{"compound": "a shorted capacitor of polar (Pca21) ZrO2 (111) between Ni(111) electrodes", "system": "6 cation planes thick, fcc Ni strained to fit the film, abrupt single-domain model, polarization counted from cubic fluorite, planes counted from the interface that the polarization points away from", "method": "r2SCAN+rVV10", "remark": "not checked against measurements", "local density of states at the Fermi energy in cation plane 1 [per eV per cation]": 0.037, "local density of states at the Fermi energy in cation plane 2 [per eV per cation]": 0.0023, "local density of states at the Fermi energy in cation plane 3 [per eV per cation]": 0.00016, "local density of states at the Fermi energy in cation plane 4 [per eV per cation]": 0.00018, "local density of states at the Fermi energy in cation plane 5 [per eV per cation]": 0.0030, "local density of states at the Fermi energy in cation plane 6 [per eV per cation]": 0.063}
{"compound": "Ge", "space_group": "Fd-3m", "system": "in compression along [100], other stresses relaxed", "method": "r2SCAN", "true compressive stress at 0.8% compression [GPa]": 0.81, "true compressive stress at 2% compression [GPa]": 2.01, "true compressive stress at 4% compression [GPa]": 3.93, "true compressive stress at 6% compression [GPa]": 5.68, "true compressive stress at 8% compression [GPa]": 7.14, "true compressive stress at 10% compression [GPa]": 8.28}
{"compound": "a-SiO2 (4.1 OH/nm²)", "system": "(1-ethyl-1,4-cyclohexadiene)(ethylbenzene)ruthenium adsorbed, 1.45 nm² surface unit cell, gas-phase pressure of 10 Pa", "method": "transition-state theory on rev-vdW-DF2//r2SCAN+rVV10", "remark": "not checked against measurements; one patch of a glass that a learned potential made; the reference surface relaxed to a lower form; the slab has a lower form", "base-10 logarithm of the equilibrium fractional coverage of the intact adsorbate at 250 °C, without reactions": -5.1}
{"compound": "N(CH3)2 adsorbed on N/Ti-terminated TiN(100)", "method": "r2SCAN+rVV10//rev-vdW-DF2", "remark": "the same calculation in rev-vdW-DF2 missed its lab check", "reaction energy to form it from the gases CH4, NH3 and H2 [eV]": 1.32}
{"compound": "β-Si3N4", "space_group": "P63/m", "system": "interstitial Ir, net spin 1 μB at charge 0 and 0 μB at charge -1", "method": "DD-r2SCAN", "ΔQ in the one-dimensional configuration coordinate diagram (0/-1) [amu^½ Å]": 5.85, "largest single-atom relaxation between charge states 0 and -1 [Å]": 0.37}
{"compound": "EtOH adsorbed on Si(111), with one CH3 on each top Si atom", "system": "adsorbed without dissociation, 0.87/nm²", "method": "r2SCAN+rVV10", "E_def,surf [eV]": 0.00, "ΔE_def of the adsorbate [eV]": 0.00, "ΔE_int of the deformed adsorbate and slab [eV]": -0.24, "nonlocal dispersion contribution to the adsorption energy [eV]": -0.14}
{"compound": "adlayer of CN on the Si-terminated (10-12) surface of NbSi2", "system": "supercell area of 1.53 nm²", "method": "rev-vdW-DF2", "work function at a coverage of 0.7 per nm² [eV]": 4.97, "mean Bader partial charge summed over each adsorbate, at 0.7 adsorbates per square nanometer [e]": -1.42, "work function at a coverage of 2.6 per nm² [eV]": 5.03, "mean Bader partial charge summed over each adsorbate, at 2.6 adsorbates per square nanometer [e]": -1.95, "work function at a coverage of 3.9 per nm² [eV]": 5.11, "mean Bader partial charge summed over each adsorbate, at 3.9 adsorbates per square nanometer [e]": -1.99}
{"compound": "gaseous TaI3", "method": "PBE0-D3(BJ)", "EBS − ET (broken-symmetry singlet vs triplet) [kJ mol⁻¹]": 19.5}